transition-state theory on RPBE with r2SCAN+rVV10's prefactor predicts that a single Pt adatom at a close-packed step of Ir(100) (remark: the same calculation in r2SCAN+rVV10 missed its lab check on barriers; the prefactor is assumed, and may be tenfold off) has a single-path rate of adatom descent at the step via atomic exchange at 25 °C of 7.8e-15 s⁻¹, a single-path rate of adatom descent at the step via atomic exchange at 100 °C of 1.6e-09 s⁻¹, a single-path rate of adatom descent at the step via atomic exchange at 250 °C of 0.0018 s⁻¹ and a single-path rate of adatom descent at the step via atomic exchange at 400 °C of 4.0 s⁻¹.

DFT (r2SCAN) gives an In atom (bonded to 6 O; 3.66 Å from the defect) at interstitial H (charge -1; as a hydroxyl; nearest metals Ga at 2.5 Å, In at 2.7 Å, In at 2.8 Å, In at 3.0 Å and Ga at 3.0 Å) in amorphous oxide with a metal composition of In:Ga:Zn = 2:3:1 (remark: such values missed their lab check, which had only other elements; a learned potential made the glass; it may ionize in a larger cell; metals trap two of the electrons, and in HSE06 such forms are almost never as stable as charge +1) a ¹¹⁵In quadrupolar coupling constant C_Q of -158 MHz and an electric field gradient asymmetry parameter of 0.02.

r2SCAN molecular dynamics gives the recoil ejection of OH from the surface of α-cristobalite SiO2(101) with 4.9 F per nm², then modified (added HF: 0.6 per nm²) (kick along the outward normal to the group OH as a whole, which has 1 O-Si bond to the surface and whose O lies 0.61 Å below the highest atom, 1.63 nm² cell at 0 K, one trajectory after a recoil of 8.219 eV) a strongest force attracting the OH species back towards the surface of 4.69 eV/Å, a Δz of OH at F_max of 0.71 Å, an ejection angle from the surface normal as the OH clears the surface of 53 deg, an E_trans,∥(OH) on clearing the surface of 0.54 eV, a kinetic energy of the OH group about its centre of mass as it comes free of 0.06 eV and an E_kin of the slab at the instant the ejected OH clears the surface of 0.87 eV.

LAK with a full core hole on r2SCAN geometries gives an O atom (neighbours Ga at 1.85 Å (which has 4 O), Ga at 1.90 Å (4 O), Ga at 1.98 Å (5 O)) in amorphous phase of InGaZnO4 (270 K/ps quench) (undefected host, quenched structure no. 6, broadening width 1 eV, energies corrected to reproduce the experimental peak in ZnO) (remark: such values missed their lab check; a learned potential made the glass) a X-ray absorption onset E_onset at the O K edge (0.25 Mb criterion) of 532.67 eV, an intensity-weighted mean energy of the O K-edge absorption (528–548 eV) of 538.66 eV, an energy position of peak 1 of 4 in the O K-edge X-ray absorption near-edge structure of 534.5 eV, an energy of the 2nd of 4 peaks in the O K-edge XANES of 536.4 eV, a position of the 3rd of 4 oxygen K-edge X-ray absorption peaks of 539.3 eV and an energy of the 4th of 4 peaks in the oxygen K-edge X-ray absorption spectrum of 545.6 eV.